1. O vacancy near the interface of La-doped HfO2/SiO2 on Si(001), 4.8 Å into the amorphous HfO2 from interface 2, the first interface of SiO2 with HfO2, total charge +1, reaction: H in the O vacancy → the vacancy + H on a nearby anion: r²SCAN + transition-state theory with a kT/h prefactor (remark: one path at one site in one model; the products have a lower arrangement; not checked against measurements) zero-point-corrected log10 of the reverse reaction rate in s⁻¹ at 125 °C 8.7, zero-point-corrected log10 of the reverse reaction rate in s⁻¹ at 400 °C 10.6